DFT results

orthorhombic Fe₂Co₂Ni₃Pt (space group Fmmm) was studied in DFT (r2SCAN), where its excess enthalpy over a mechanical mixture of P4/mmm FeCoNi₂ and P4/mmm FeCoPt₂ equals 8.304 meV atom⁻¹, its Poisson's ratio (Voigt–Reuss–Hill average) equals 0.304, its longitudinal sound speed in the polycrystalline material equals 5.598 km/s, its aggregate shear-wave velocity VS equals 2.971 km/s and its Debye temperature derived from elastic moduli equals 436.0 K.